At the HSE06 on r2SCAN geometries level, a Zn atom (neighbours O at 1.90, 1.93 and 2.04 Å; H at 1.71 Å; nearest metal Zn at 2.79 Å; 1.71 Å from the defect) at interstitial H (charge 0; as H on metal; nearest metals Zn at 1.7 Å, Zn at 1.7 Å, Ga at 2.8 Å, In at 3.1 Å and In at 3.2 Å) in amorphous InGaZnO4 quenched at 3 K/ps (remark: a learned potential made the glass; the structure isn't a minimum in HSE06; this form is never the stable one in HSE06) shows a site-projected s spin magnetisation (PAW sphere) of 0.002 electrons, a p-projected spin density integrated over the atomic PAW sphere of 0.024 electrons and a d-projected spin population within the atomic PAW sphere of 0.035 electrons.